Simulation summary

compound	symmetry	theory	remark	mixing enthalpy with respect to Cm In<sub>2</sub>Al<sub>2</sub>P<sub>3</sub>Sb and Cm Ga<sub>2</sub>Al<sub>2</sub>P<sub>3</sub>Sb [meV/atom]
Al<sub>2</sub>GaInP<sub>3</sub>Sb	Cm	DFT (LDA)	doubtful: it includes the strain energy of another functional's geometry	-5.963